DFT results

| Compound | Symmetry | Case | Theory | Result |
|---|---|---|---|---|
| h-BN | - | carbon-magnesium pair (C_B–Mg_B), charge state 0, C1 symmetry, experimental lattice parameters | RPBE | bond length C-N (the shortest at the defect) 1.308 Å |
| monoclinic ZrO2 | P21/c | carbon-nitrogen pair (C_O–N_O), net charge +3, oxygen site of coordination number 3, defect symmetry C1 | PBEsol at r²SCAN's lattice | bond length C-N (at the defect) 1.189 Å |